Computed values

Task: estimate the PBEsol ΔSCF on r2SCAN+rVV10 geometries result for a W atom (bonded to 6 Cl, and to Rh of the surface) of intact adsorbed WCl6 on pristine Rh(111) (surface coverage 1.01 nm⁻²) (remark: not checked against measurements; at best metastable, as a reacted form is lower; less sure for a transition metal in a compound).
Answer: W 4f7/2 BE shift from W with 6 bonded Cl neighbors in WCl₆ vapor (WF of the adsorbate-free surface added) -4.91 eV

Task: estimate the r2SCAN ΔSCF on r2SCAN+rVV10 geometries result for a W atom (bonded to 5 Cl, and to 4 Al of the surface) of intact adsorbed WCl5 on pristine Al(111) (surface coverage 0.91 nm⁻²) (remark: not checked against measurements; may be in another magnetic state; less sure for a transition metal in a compound).
Answer: W 4f7/2 BE shift from W with 6 bonded F neighbors in WF₆ vapor (WF of the adsorbate-free surface added) -10.32 eV, tungsten 4f7/2 chemical shift (initial-state part, relative to tungsten bonded to 6 F in WF₆ vapour, after adding the work function of the surface without adsorbates) -5.52 eV and final-state (FS) term of the W 4f7/2 CLS (ref. W bound to 6 F in WF₆ gas, adsorbate-free surface WF added) -4.80 eV

Q: What does HSE06 ΔSCF on r2SCAN+rVV10 geometries give for a W atom (in F5W; bonded to 5 F, and to O of the surface) of the adsorbed product of the step O-H* + WF6 → O-WF5* + HF on α-quartz SiO₂(10-10) bearing 7.6 vicinal Si-OH per nm² (surface coverage 0.76 nm⁻²) (remark: not checked against measurements; the product may have lower forms; less sure, as electrons probably drifted into a level that the hole pulls down; less sure for a transition metal in a compound)?
A: The W 4f7/2 XPS peak shift in binding energy, referenced to W with 6 bonded F neighbours in WF₆ vapour is -1.85 eV.